DFT results

- InGaZnO4 (amorphous, low density, 5.53 g/cm³), O atom (bonded to 1 In, 1 Ga and 1 Zn; 2.83 Å from the defect) (the lower in coupling of 2 such) at an O vacancy holding two H (charge 0; as two H on metals; the missing O was bonded to 3 In and 1 Ga; nearest metals Ga at 1.9 Å, In at 2.3 Å, In at 2.4 Å, In at 2.8 Å and In at 3.6 Å): DFT-r2SCAN (remark: such values missed their lab check; a learned potential made the glass; includes a lasting rearrangement of the glass; the sign means little, as η is near 1) oxygen-17 quadrupolar coupling C_Q -4.83 MHz, η_Q 0.96